At the AM05 level, cubic Ti2C shows an electronic DOS in a window of about ±0.4 eV centered on the Fermi energy of 0.538 states/eV per atom.
According to r2SCAN+SOC, cubic CuAu3 (space group Pm-3m) has an electronic DOS in a window of about ±0.4 eV centered on the Fermi energy of 0.295 states/eV per atom.
At the r2SCAN level, neutral H at an interstitial site (H_{i}) in tetragonal NiUAs2 (space group P4/nmm) (32-atom supercell) shows an electronic DOS in a window of about ±0.4 eV centered on the Fermi energy of 0.797 states/eV per atom, a spin polarization P close to the Fermi level of -3.54 %, a total spin moment per cell of 1.181 Bohr magnetons and a max. atomic spin moment ms of 2.117 Bohr magnetons.
According to r2SCAN+D3(BJ)-ATM, a Ta atom occupying a Nb lattice site (Ta_{Nb}) (6-fold site) in orthorhombic Nb3CaO6 (space group Immm) (1/12 substitution) has an electronic DOS in a window of about ±0.4 eV centered on the Fermi energy of 0.324 states/eV per atom.
At the r2SCAN level, a Mo atom occupying a Ta lattice site (Mo_{Ta}) in tetragonal W5Nb2Ta (space group I4/mmm) (1/4 substitution) shows an electronic DOS in a window of about ±0.4 eV centered on the Fermi energy of 0.471 states/eV per atom.
According to LDA, Y8GaTe4S3 (space group R-3m) has an electronic DOS in a window of about ±0.4 eV centered on the Fermi energy of 0.391 states/eV per atom.
At the LDA level, tetragonal CrMoSc2 (space group P4mm) shows an electronic DOS in a window of about ±0.4 eV centered on the Fermi energy of 1.063 states/eV per atom.
According to HSE06, a neutral Pd monovacancy (V_{Pd}) (site 4 of 4) in tetragonal BiPd9Hf2 (space group P4/mmm) (24-atom supercell) has an electronic DOS in a window of about ±0.4 eV centered on the Fermi energy of 0.294 states/eV per atom.
According to r2SCAN+D3(BJ), a neutral C interstitial in Ti3GeN (space group Cmcm) (30-atom cell) has an electronic DOS in a window of about ±0.4 eV centered on the Fermi energy of 0.488 states/eV per atom.
At the HSE06 level, a Cd atom occupying an Au lattice site (Cd_{Au}) in monoclinic Au2Pt7Sr3 (space group C2/m) (1/6 substitution) shows an electronic DOS in a window of about ±0.4 eV centered on the Fermi energy of 0.403 states/eV per atom.
At the TM level, a neutral S-on-Se antisite (S_{Se}) in orthorhombic VW3S6Se2 (space group Imm2) (24-atom supercell) shows an electronic DOS in a window of about ±0.4 eV centered on the Fermi energy of 0.304 states/eV per atom.
At the AM05 level, a Cd atom occupying an Al lattice site (Cd_{Al}) (6-fold site) in rhombohedral Al7Mg2Ba3 (space group R-3m) (1/28 substitution) shows an electronic DOS in a window of about ±0.4 eV centered on the Fermi energy of 0.474 states/eV per atom.
At the r2SCAN level, a neutral Al vacancy (site 2 of 2) in La5InAl4 (space group P4/mmm) (40-atom cell) shows an electronic DOS in a window of about ±0.4 eV centered on the Fermi energy of 0.569 states/eV per atom.
According to PBEsol, a Mn atom occupying an Ir lattice site (Mn_{Ir}) (4-fold site) in orthorhombic Ir3AgLa2Ge4 (space group C222) (1/9 substitution) has an electronic DOS in a window of about ±0.4 eV centered on the Fermi energy of 0.605 states/eV per atom, a spin polarization P close to the Fermi level of -3.59 %, a total spin moment per cell of 3.494 Bohr magnetons and a max. atomic spin moment ms of 3.546 Bohr magnetons.
At the HSE06 level, Ta substituting for Ag in hcp Ag (space group P63/mmc) (1 in 36) shows an electronic DOS in a window of about ±0.4 eV centered on the Fermi energy of 0.300 states/eV per atom.
At the PBEsol level, hexagonal GaSc3O (space group P63/mmc) shows an electronic DOS in a window of about ±0.4 eV centered on the Fermi energy of 0.791 states/eV per atom.